Calculated properties

Task: estimate the DFT-r2SCAN result for PZO (PbZrO3) (Cm, #8) (remark: signs depend on the cell's orientation).
Answer: SHG coefficient d13 -2.62 pm/V, SHG coefficient d32 2.53 pm/V, SHG coefficient d12 -2.32 pm/V, SHG coefficient d11 -1.18 pm/V, SHG coefficient d33 1.17 pm/V and SHG coefficient d31 0.92 pm/V

Task: estimate the DFT-r2SCAN result for In2Te2Se (I41md) (remark: signs depend on the cell's orientation).
Answer: SHG coefficient d33 15.6 pm/V and SHG coefficient d31 -11.1 pm/V

Task: estimate the DFT-r2SCAN result for CuAlSnSe4 (I-4, #82) (remark: signs depend on the cell's orientation).
Answer: SHG coefficient d14 79.6 pm/V and SHG coefficient d31 22.9 pm/V

Task: estimate the DFT-r2SCAN result for SrNbO2N (Ima2) (remark: signs depend on the cell's orientation).
Answer: SHG coefficient d33 -16.3 pm/V, SHG coefficient d32 -10.4 pm/V and SHG coefficient d31 6.71 pm/V

Q: What does DFT-r2SCAN give for BaMg3(CO3)4 (R32) (remark: signs depend on the cell's orientation)?
A: The SHG coefficient d11 is 1.45 pm/V.

Task: estimate the DFT-r2SCAN result for Zn2Sn3O8 (P6_3mc, #186) (remark: signs depend on the cell's orientation).
Answer: SHG coefficient d31 1.03 pm/V and SHG coefficient d33 -1.03 pm/V

Q: What does DFT-r2SCAN give for MgSc2SnO6 (R3, #146) (remark: signs depend on the cell's orientation)?
A: The SHG coefficient d33 is -3.47 pm/V, the SHG coefficient d11 is 1.67 pm/V, the SHG coefficient d31 is 1.29 pm/V and the SHG coefficient d22 is 0.39 pm/V.

Task: estimate the DFT-r2SCAN result for CaLa4Si3O13 (P6_3, #173) (remark: signs depend on the cell's orientation).
Answer: SHG coefficient d33 -0.92 pm/V and SHG coefficient d31 0.49 pm/V

Q: What does DFT-r2SCAN give for Rb6Si10O23 (Amm2, #38) (remark: signs depend on the cell's orientation)?
A: The SHG coefficient d32 is -0.62 pm/V, the SHG coefficient d33 is 0.47 pm/V and the SHG coefficient d31 is 0.26 pm/V.

Q: What does DFT-r2SCAN give for BiCu2GaSe4 (I-42m, #121) (remark: signs depend on the cell's orientation)?
A: The SHG coefficient d14 is -44.9 pm/V.

Task: estimate the DFT-r2SCAN result for Ca3P4 (Fdd2) (remark: signs depend on the cell's orientation).
Answer: SHG coefficient d32 -30.5 pm/V, SHG coefficient d31 15.7 pm/V and SHG coefficient d33 1.95 pm/V

Task: estimate the DFT-r2SCAN result for Sr6Sc2Al4O15 (C2, #5) (remark: signs depend on the cell's orientation).
Answer: SHG coefficient d22 -0.70 pm/V, SHG coefficient d14 -0.17 pm/V, SHG coefficient d23 0.16 pm/V and SHG coefficient d16 -0.07 pm/V